Computed values

## amorphous indium-gallium oxide (1:1 In:Ga), O atom (bonded to 3 In and 1 Ga; 3.67 Å from the defect) at interstitial H (charge -1; as H on metal; nearest metals In at 1.9 Å, In at 2.3 Å, In at 2.7 Å, In at 3.2 Å and Ga at 3.4 Å)
HSE06 on r2SCAN geometries results
remark: such values missed their lab check; a learned potential made the glass; usually not the lowest form at this charge
quadrupole coupling C_Q of ¹⁷O: 3.01 MHz